First-principles data

BaPbLa2Ga2O8 [P21] (temperature: 300) was studied in Boltzmann equation in PET-MAD, on a structure that the potential relaxed and DFT didn't, where its mean lattice thermal conductivity κL at 300 K (BTE, machine learning potential) equals 1.35 W/mK, its lattice thermal conductivity along the most conductive direction at 300 K from the Boltzmann transport equation with a machine-learned potential equals 1.53 W/mK, its κL along the lowest-κ direction at 300 K (MLIP, BTE) equals 1.21 W/mK, its max/min LTC anisotropy at 300 K (MLIP-BTE) equals 1.27, its mean lattice contribution to the thermal conductivity at 300 K with all elements monoisotopic (Boltzmann equation, machine-learnt potential) equals 1.35 W/mK and its average phonon linewidth-to-frequency ratio at 300 K from the Boltzmann transport equation with a machine-learned interatomic potential equals 3.81 %.

Within r2SCAN, Fe3Pd5 [Cmmm] is found to have a maximum local magnetic moment of 3.44 μB, a magnetic polarization J of 1.20 T, a magnitude of the spin polarization at the Fermi level of 56 % and a ferromagnetic stabilization energy relative to the lowest competing magnetic order of 24 meV per magnetic atom.

BaV2Si4O12 [C2/m, #12] was studied in r2SCAN+U (remark: the magnetic order is undecided), where its maximum local magnetic moment equals 1.51 μB, its magnetic polarization J equals 0.00 T and its ferromagnetic stabilization energy relative to the lowest competing magnetic order equals 0.0 meV per magnetic atom.

Within AMSET without the carriers' screening of phonons (r2SCAN's bands fitted to HSE06's, with spin-orbit coupling), Mg3Cd5Se16 [R-3] (temperature: 600, bands: hse06, carriers: holes, doping: 19) is found to have a thermoelectric power from AMSET for 10¹⁹ holes/cm³ at 600 K of 465 μV/K, a p-type PF_max (AMSET, 600 K) of 17.5 μW/(cm K²), a peak thermoelectric power factor (PF) for holes along the most favorable axis calculated with AMSET at 600 K of 17.6 μW/(cm K²), a p-type power factor anisotropy at 600 K (AMSET, best-axis peak over worst-axis value at the same doping) of 1.0 and a p-type zT_max at 600 K for an assumed κ_lat of 0.71.

Within r2SCAN, Fe5Co3 intermetallic [Im-3m, #229] is found to have a magnetic moment of 2.38 μ_B/atom.

Within r2SCAN, InGa12AlN14 (indium gallium aluminum nitride) [P3, #143] is found to have a formation energy of -0.67 eV atom⁻¹.

Within r2SCAN, Hf2Rh5PtB (hafnium rhodium platinum boride) [Cm, #8] is found to have a modulus of elasticity in shear of 81 GPa and a modulus of elasticity of 218 GPa.

Within DD-RSH-CAM with spin-orbit coupling, Li2MgSe2 (lithium magnesium selenide) [R3m, #160] is found to have a calculated bandgap energy of 3.40 eV.

Within Meep, on r2SCAN with the gap of HSE06, NaCa3Gd4Ti3Ta4NbO28 [P1] is found to have a WGP extinction ratio at 193 nm of 23.9 dB and a wire-grid transmission for the passed polarisation at 193 nm of 30 %.

TaBP2O9(112) [I-4c2, #120] was studied in r2SCAN, where its surface energy σ equals 1.17 J/m2.

AlP (aluminum phosphide) [Iba2, #45] (carriers: holes, per-atom: 0.05) was studied in r2SCAN, where its superconducting critical temperature Tc at a hole concentration of 0.05 per atom in r2SCAN equals 0.6 K, its anisotropic Tc at a doping of 0.05 holes per atom (r2SCAN) equals 0.7 K, its r2SCAN λep at a hole doping of 0.05 h⁺/atom equals 0.37 and its Allen–Dynes log-average phonon frequency (0.05 holes/atom, r2SCAN) equals 24.1 meV.

Au3NbTe4 (gold niobium telluride) [P-43m, #215] (temperature: 900, carriers: electrons, doping: 19) was studied in r2SCAN, where its thermoelectric power factor (PF) anisotropy ratio, best/worst axis, with electron doping optimised for the best axis (AMSET, T = 900 K) equals 1.0, its maximum figure of merit zT under electron doping at 900 K using an assumed lattice thermal conductivity equals 1.36, its electron deformation potential equals 0.9 eV and its ε_inf specified in the AMSET settings equals 10.2.

Within r2SCAN+U with independent particles and HSE06's gap, at 589 nm, LaMoO3 (lanthanum molybdenum oxide) [Pnma, #62] (gap: HSE06, wavelength: 589, thickness: 500) is found to have a refractive index n at 589 nm (below the direct band gap) of 2.44 and a birefringence at 589 nm (if below the direct band gap) of 0.049.

Within r2SCAN+rVV10, (NH4)2K10NaZn6RhF28 [P1] is found to have a modulus of elasticity in shear of 25 GPa and a modulus of elasticity of 65 GPa.

Within phonons alone in r2SCAN, at 300 K, MgIn [P4/mmm] (spin-orbit: if heavy) is found to have a ρph(300 K) from r2SCAN with any SOC correction of 5.43 micro-ohm cm and an electron mean free path λ at 300 K (r2SCAN, with any SOC correction) of 15.7 nm.

Within r2SCAN+rVV10, CsRb2VTe4 (cesium rubidium vanadium telluride) [Cmc21, #36] is found to have a formation energy of -0.91 eV atom⁻¹.